Calculated properties

r²SCAN+rVV10 run on ordered LaSb0.25As0.75 in Pmmm finished: occupied Sb 5p band centre relative to E_F = -1.56 eV, 4s orbital population per As atom (occupied states) = 1.6, occupied As 4s band centre relative to E_F = -9.61 eV, 4p orbital population per As atom (occupied states) = 4.0, occupied As 4p band centre relative to E_F = -1.64 eV
r²SCAN+rVV10 shifted to the HSE06 gap run on VSe4Br in C2/c finished: theoretical blueshift of the absorption onset from the bandgap = 0.09 eV, threshold energy for direct absorption of 10 per micrometer = 0.69 eV, direct-transition absorption coefficient α(589 nm) = 15 per μm, ideal solar cell efficiency η (thickness L = 0.5 μm, direct absorption) = 14.2 %
r²SCAN shifted to the HSE06 gap with spin–orbit coupling run on Pb2HgI4 in R-3m finished: theoretical blueshift of the absorption onset from the bandgap = 0.08 eV, threshold energy for direct absorption of 10 per micrometer = 2.59 eV, direct-transition absorption coefficient α(589 nm) = 2.5 per μm, ideal solar cell efficiency η (thickness L = 0.5 μm, direct absorption) = 25.7 %
r²SCAN+rVV10 run on BaSr2SnS4 in Imma finished: band center ε_3p − E_VBM of occupied S states = -1.78 eV